Task: estimate the G0W0@ωB97X-D3(BJ)//ωB97X-D3(BJ) result for gaseous TaCl3(OiPr) (name: trichloro(isopropoxo)tantalum) (remark: not checked against measurements).
Answer: ionization energy of occupied level 1, counted from the highest, degenerate levels grouped 7.1 eV, ionization energy of occupied level 2, counted from the highest, degenerate levels grouped 11.3 eV, ionization energy of occupied level 3, counted from the highest, degenerate levels grouped 11.5 eV, ionization energy of occupied level 4, counted from the highest, degenerate levels grouped 12.0 eV, ionization energy of occupied level 5, counted from the highest, degenerate levels grouped 12.1 eV and ionization energy of occupied level 6, counted from the highest, degenerate levels grouped 12.4 eV

Task: estimate the rev-vdW-DF2 result for an ordered monolayer of the thiol C12H10S (R-SH → RS* + ½ H2, R = biphenyl-4-yl) on Al(111) (clean surface) (3.63 molecules per nm², 1 per cell) (remark: this kind of calculation missed its lab check).
Answer: monolayer thickness (top atom of the uncoated surface to top atom of the molecules, excluding H) 8.4 Å

Q: What does optB88-vdW on rev-vdW-DF2 geometries give for an ordered monolayer of the phosphonic acid C6H6F9O3P (R-PO(OH)2 → RPO3H* + H*, R = 1H,1H,2H,2H-perfluorohexyl, H* on a surface anion) on clean rutile SnO2(110) (3.11 molecules per nm², 2 per cell) (remark: not checked against measurements; sensitive to the slab's thickness; a proton has passed between the heads, so the equation gives their average form)?
A: The ΔE_rxn per molecule (vs uncoated surface + gas, negative if favourable) is -4.01 eV.

Q: What does GGA-PBEsol give for perovskite GdScO3 ((110) film at +2% biaxial strain, space group Pnma, pseudocubic axes a ≤ b, single domain at 0 K and fixed strain) (remark: not checked against measurements)?
A: The minimum principal static relative permittivity is 21.8, the intermediate principal static relative permittivity is 24.7 and the largest principal zero-frequency dielectric constant is 29.7.

Q: What does r2SCAN on r2SCAN+rVV10 geometries give for a C atom (bonded to H, 2 C and Hf; one of 10 alike) of intact adsorbed HfCp2Cl2 on clean TiN(100) (coverage 0.86 per nm²)?
A: The Bader charge on C in the ground state is -0.26 e and the peak-to-peak variation of the initial-state carbon 1s shift among like atoms is 0.28 eV.

Task: estimate the r²SCAN result for chlorine trapped by the molybdenum vacancy in hexagonal MoP (molybdenum phosphide) in P-6m2, no. 187 (Cl next to 2 Mo and 6 P).
Answer: d_min(Cl-Mo) 2.37 Å, d_min(Cl-P) 2.47 Å and d(Cl–V_Mo) with the vacancy at the nearest ideal Mo site 1.18 Å

Task: estimate the LAK on r2SCAN geometries result for an In atom (bonded to 5 O at 2.05 to 2.19 Å) (the lower in coupling of 2 such) in a-In–Ga–Zn–O with cation ratio In:Ga:Zn = 4:1:1 (defect-free, quenched sample 5) (remark: such values missed their lab check, which had only other elements; a learned potential made the glass; the sign means little, as η is near 1).
Answer: ¹¹⁵In quadrupolar coupling constant C_Q -169 MHz

Q: What does r²SCAN give for Pd at the Mo(110)/bcc Ta(110) coincidence interface (one solute atom per 0.63 nm², matched at 9:8 surface cells, rotated by 19.5°, Ta strained by 1.1% and 1.1%) (remark: not checked against measurements; an idealized interface, with no sites tried inside the Ta; an atom of the conductor has entered the other material)?
A: The E_seg,min (from a bulk Mo substitutional site, negative if bound) is -1.14 eV.